Calculated properties

chalcopyrite CuBSe2
functional: GGA-PBEsol
B_0: 101 GPa

ordered In0.8Ga0.2Sb (I-4)
functional: PET-OMat-S (machine-learned potential)
B_0: 38 GPa